PBEsol+SOC gives ordered Ta$_{0.5}$Nb$_{0.5}$Co$_{2}$ (P$\bar{3}$m1, #164) an electronic DOS in a window of about ±0.4 eV centered on the Fermi energy of 1.519 states/eV per atom, a maximum spin magnetic moment on a single atom of 0.966 Bohr magnetons and a largest absolute orbital contribution to an atom's magnetic moment of 0.078 Bohr magnetons.

LDA gives a nanosheet of Mo$_{2}$S$_{2}$SeTe (+1.6% biaxial strain in its plane) (remark: doubtful) a valence band maximum below the vacuum level of 5.95 eV.